Calculated properties

| Formula | Functional | Remark | Activation barrier from the adsorbed reactant [eV] | Energy of the transition state relative to the gas-phase reactant [eV] |
|---|---|---|---|---|
| reaction H2* → 2 H* on Si-terminated hexagonal MoSi2(10-11) | r2SCAN+rVV10//rev-vdW-DF2 | the same calculation in rev-vdW-DF2 missed its lab check | 0.63 | 0.58 |